Calculated properties

- AlB2-type B2Mg, (11-20) surface plane, 10.6 Å thin film: vdW-DF-cx density of states within about 0.2 eV of the Fermi energy 0.297 states/eV per atom
- In8Ga2PNAs8 [C2]: MACE-MPA-0+D3(BJ) (machine-learned potential) Voigt–Reuss–Hill shear modulus 21.84 GPa, polycrystalline Young's modulus (Hill) 58.73 GPa, maximum zone-centre phonon frequency ω_max of the modelled cell 420.1 cm^-1, mixing energy relative to In4GaPAs4 and In4GaNAs4 in the Imm2 structure -8.221 meV atom⁻¹
- As2In5P3 [R3m, rhombohedral]: DFT-PBEsol Voigt–Reuss–Hill shear modulus 29.78 GPa, polycrystalline Young's modulus (Hill) 76.92 GPa, elastic stiffness constant C11 107.7 GPa, elastic stiffness constant C12 41.85 GPa, elastic stiffness constant C13 34.81 GPa, elastic stiffness constant C33 115.2 GPa
- CuScTe2 [P3m1, trigonal], (11-20) surface plane, 4.2 Å thin film: PET-OMat-S (machine-learned potential) surface formation energy 0.28 J/m^2
- Si8GeC5Sn2 [P3m1]: DFT-PBE density of states within about 0.4 eV of the Fermi energy 0.250 states/eV per atom
- O6Sr2TiZr [I4/m, tetragonal], Sb(Zr), substitution level 1/4: DFT-PBEsol unit cell dimension a 5.597 Å, c lattice constant 8.070 Å, relative change in volume per atom -0.304 %
- NaS2Yb [R-3m, rhombohedral], (11-20) surface plane, 3.9 Å thin film: hybrid DFT (HSE06) (remark: 4f levels left out) ionization potential 6.40 eV
- Hg4SeTe3 [P-43m, cubic], Sb(Te), 16.7% Sb doping: DFT (r2SCAN) unit cell dimension a 6.468 Å, ⟨d_NN⟩ (dopant site, 4-fold coordination) 2.729 Å, relative change in volume per atom -0.750 %
- AlInN3Sc [P3m1, trigonal], Va(Al)^{0}, supercell of 24 atoms: DFT-PBEsol (remark: doubtful: the moment doesn't fit the electron count, so bands are partly filled on this k-mesh) net μ_spin per cell 1.251 μ_B, maximum local spin moment 0.133 μ_B
- Li2MgMnPd4 [R-3m, rhombohedral], In(Pd) (next to 4 Li, 1 Mg, 3 Mn and 6 Pd), 25% In doping: DFT (r2SCAN) density of states within about 0.4 eV of the Fermi energy 0.375 states/eV per atom, spin polarization near E_F -13.28 %, net μ_spin per cell 4.276 μ_B, maximum local spin moment 3.993 μ_B
- Mo4S7Se [Cm, monoclinic]: DFT (LDA) (remark: doubtful: it includes the strain energy of another functional's geometry) ΔH_f -1.04 eV/atom
- Ag2IrPt [Pmm2, orthorhombic]: DFT (r2SCAN) net magnetization 0.09 μB/atom
- diaspore (AlHO2), (110) surface plane, 5.5 Å thin film: DFT-PBE (remark: doubtful: the cells may differ in a second way, such as a distortion that only some of them made, so their differences needn't come from the stated change) EA 3.52 eV
- S2Sc2Se [I-4m2, tetragonal], (100) surface plane, 9.4 Å thin film: DFT (LDA) mean nearest-neighbour (NN) spacing 2.467 Å, slab thickness d between the centres of the outermost atoms 7.949 Å, minimum distance between any two atoms 2.328 Å
- H3NaZn [Pm-3m, cubic]: DFT-PBEsol density of states within about 0.4 eV of the Fermi energy 0.061 states/eV per atom
- BiNaS2 [Fdd2, orthorhombic]: PET-MAD-S 1.6+D3(BJ) (machine-learned potential) ΔH_f -0.96 eV/atom
- AlGa2In2P5 [Cm, monoclinic], Va(P)^{0} (next to 2 Ga and 2 In), 30-atom supercell, elemental reference states: MACE-MPA-0 (machine-learned potential) formation energy E_f 2.04 eV
- Ga2AlAs3 [Imm2], Ge substituting for As (next to 2 Al and 2 Ga), 1 in 15: revPBE+D3(BJ) calculated width of the largest electronic gap close to E_F 0.569 eV, calculated E_LUMO − E_HOMO 0.000 eV
- ReSTe [I-4m2, tetragonal], Va(Re)^{0}, 24-atom supercell, elemental reference states: DFT-PBEsol (remark: doubtful: it includes the strain energy of another functional's geometry) formation energy E_f 2.41 eV
- GaNbO4 [Cmmm, orthorhombic], (010) surface plane, 10.0 Å thin film: RPBE ionization potential 6.97 eV
- rhombohedral LaGaO3 [R-3c]: DFT-PBE ΔH_f -2.65 eV/atom
- Al2SeTe, free-standing 2D crystal: DFT-PBEsol (remark: doubtful) ionization potential 5.20 eV
- Ge2S5SbSc [P3m1, trigonal], free-standing 2D crystal, 1-layer slab: hybrid DFT (HSE06) calculated energy gap 1.22 eV
- N6NbTa5 [P-62m, hexagonal]: DFT-PBE density of states within about 0.4 eV of the Fermi energy 0.120 states/eV per atom
- NaS [P31m], neutral S vacancy (site 2 of 2), 36-atom cell: DFT-PBEsol mean outward relaxation of the nearest neighbours around the defect -0.196 Å, maximum atomic displacement in the host lattice 0.298 Å
- corderoite (Cl2Hg3S2) [I213, cubic], Se(Cl), 12.5% Se doping: DFT-PBE net μ_spin per cell 1 μ_B, maximum local spin moment 0.469 μ_B
- Bi2STe2, free-standing 2D crystal: DFT-PBE ionization potential 5.70 eV
- HfO8Ti3 [C222, orthorhombic], Xe(i)^{0}, 36-atom supercell, elemental reference states: DFT-PBEsol formation energy E_f 7.36 eV
- PtSiZr [Pnma, orthorhombic], (001) surface plane, 15.2 Å thin film: PW91 ionization potential 3.56 eV
- Hf2N6Ta3Zr [P3m1, trigonal], P(N) (site 6 of 6), substitution level 1/24: r2SCAN+rVV10 substitution energy E_sub 3.90 eV
- FeSb2 [Pnnm]: DFT-PBE (remark: doubtful) density of states within about 0.2 eV of the Fermi energy 0.455 states/eV per atom
- MgO2Zn [P4/mmm, tetragonal], (110) surface plane, 8.5 Å thin film: DFT (r2SCAN) ionization potential 4.62 eV